With MEAM (force field), we obtain for PdNi<sub>3</sub> in C2/m a min. optical phonon freq. at Γ (imag. as negative) of 142.6 1/cm.

With PBEsol, we obtain for BaCaNi<sub>4</sub>Ge<sub>2</sub> in P-6m2 a min. optical phonon freq. at Γ (imag. as negative) of 39.88 1/cm.

With PBEsol, we obtain for Co<sub>2</sub>Ni<sub>7</sub> in P-31m a min. optical phonon freq. at Γ (imag. as negative) of 130.2 1/cm.

Calculations on HfNb<sub>2</sub>Ge in Cmcm with PBEsol yield a min. optical phonon freq. at Γ (imag. as negative) of 57.21 1/cm.

With PBEsol, we obtain for TiTaIr2 in P4/mmm a min. optical phonon freq. at Γ (imag. as negative) of 90.32 1/cm.

Calculations on AgCuNiSn in R-3m with PBEsol yield a min. optical phonon freq. at Γ (imag. as negative) of 55.38 1/cm.

Calculations on HfMoSi in P-62m with PET-OMAD-S (machine-learned potential) yield a min. optical phonon freq. at Γ (imag. as negative) of 91.11 1/cm.

Calculations on CsVCl<sub>6</sub> in F-43m with SevenNet-l3i5 (machine-learned potential) yield a min. optical phonon freq. at Γ (imag. as negative) of 28.59 1/cm.

With PBEsol, we obtain for Au<sub>5</sub>Ag<sub>6</sub>Ga in Immm a min. optical phonon freq. at Γ (imag. as negative) of 48.92 1/cm.

Calculations on WFePt2 in I4/mmm with PBEsol yield a min. optical phonon freq. at Γ (imag. as negative) of 93.90 1/cm.

With PET-OMat-S (machine-learned potential), we obtain for Mn₂AuN in R3̄m, #166 a min. optical phonon freq. at Γ (imag. as negative) of 80.56 1/cm.

Calculations on Ca2PdAl3 in P63/mmc with PBEsol yield a min. optical phonon freq. at Γ (imag. as negative) of 104.0 1/cm.

With PET-OMat-S (machine-learned potential), we obtain for Sn2SiGe3 in I-4m2 a min. optical phonon freq. at Γ (imag. as negative) of 52.79 1/cm.

Calculations on RuZn<sub>4</sub> in I4/m with MACE-MPA-0 (machine-learned potential) yield a min. optical phonon freq. at Γ (imag. as negative) of 95.83 1/cm.

Calculations on CsK<sub>2</sub>OsO<sub>4</sub> in I-4m2 with MACE-MPA-0 (machine-learned potential) yield a min. optical phonon freq. at Γ (imag. as negative) of -55.00 1/cm.

With PBEsol, we obtain for ScPdAg in I4mm a min. optical phonon freq. at Γ (imag. as negative) of 127.3 1/cm.

With r2SCAN, we obtain for Sc<sub>4</sub>FeRh<sub>3</sub> in I4/mmm a min. optical phonon freq. at Γ (imag. as negative) of 144.5 1/cm.

Calculations on Ag<sub>3</sub>Cu in P4/nmm with EAM (force field) yield a min. optical phonon freq. at Γ (imag. as negative) of 46.16 1/cm.

With PBEsol, we obtain for YSc<sub>2</sub>ZrSb<sub>2</sub> in I4mm a min. optical phonon freq. at Γ (imag. as negative) of 84.33 1/cm.

With PET-OMat-S (machine-learned potential), we obtain for RuRhCo in I4mm a min. optical phonon freq. at Γ (imag. as negative) of 149.3 1/cm.

Calculations on Pd6ZnIn5 in C2/m with PBEsol (remark: doubtful: it relaxed to a cell whose proportions differ from the given one's by over 8%) yield a min. optical phonon freq. at Γ (imag. as negative) of 34.79 1/cm.

With PET-OMat-S (machine-learned potential), we obtain for Li<sub>2</sub>BaSrBi<sub>2</sub> in P-3m1 a min. optical phonon freq. at Γ (imag. as negative) of 50.96 1/cm.

With PET-OMAD-S (machine-learned potential), we obtain for PdZrAs<sub>2</sub> in P4/nmm a min. optical phonon freq. at Γ (imag. as negative) of 62.96 1/cm.

Calculations on Ti<sub>2</sub>TaMo<sub>3</sub> in P4mm with PBEsol yield a min. optical phonon freq. at Γ (imag. as negative) of 45.74 1/cm.